First-principles data

* Si(100)-(2×1) with two H per dimer, one on each dimer atom, reaction Si-H* + Ru(PhEt)(Et-chd) → Si-Ru(Et-chd)(PhEt·H)* (Ru(PhEt)(Et-chd) = (1-ethyl-1,4-cyclohexadiene)(ethylbenzene)ruthenium), supercell area of 1.18 nm²: r2SCAN+rVV10 (remark: this method missed its lab check on barriers; a higher saddle may lie on the way; a lower path may exist; crowded by its periodic images) activation barrier (from the adsorbed state) 1.15 eV, transition-state energy (relative to the separated reactants) 0.51 eV
* Si₀.₅Ge₀.₅(100)-p(2×2) (bare surface, buckled dimers), reaction SiH3Me → SiH2Me* + H* (SiH3Me = methylsilane), supercell area of 1.22 nm²: rev-vdW-DF2//r2SCAN+rVV10 (remark: r2SCAN+rVV10 missed its lab check on barriers; a lower path may exist; one random arrangement of the alloy) activation barrier (from the adsorbed state) 0.45 eV, transition-state energy (relative to the separated reactants) -0.04 eV
* amorphous SiO₂ with 4.1 OH/nm², reaction OctPO3H2 → C8H18O3P* + H* (by O-H scission, opening one of the surface's Si-O bonds; OctPO3H2 = octylphosphonic acid), supercell area of 2.90 nm²: rev-vdW-DF2//r2SCAN+rVV10 (remark: r2SCAN+rVV10 missed its lab check on barriers; a lower path may exist; one patch of a glass that a learned potential made; the slab has a lower form) activation barrier (from the adsorbed state) 0.81 eV, transition-state energy (relative to the separated reactants) -0.88 eV